First-principles data

TlCoNbS3 [P21/m, monoclinic] by r2SCAN → EFG tensor eigenvalue Vzz for Nb -5.73 ×10²¹ V/m², niobium electric field gradient (EFG) asymmetry parameter 0.39, unsigned quadrupole coupling constant (QCC) of Nb 44.3 MHz, highest-frequency Nb NQR line 7.30 MHz
HfMn6Ge6 [P6/mmm] by r2SCAN → EFG tensor eigenvalue Vzz for Hf -3.93 ×10²¹ V/m², hafnium electric field gradient (EFG) asymmetry parameter 0.00, unsigned quadrupole coupling constant (QCC) of Hf 320 MHz, highest-frequency Hf NQR line 68.6 MHz, EFG tensor eigenvalue Vzz for Mn -4.96 ×10²¹ V/m², manganese electric field gradient (EFG) asymmetry parameter 0.36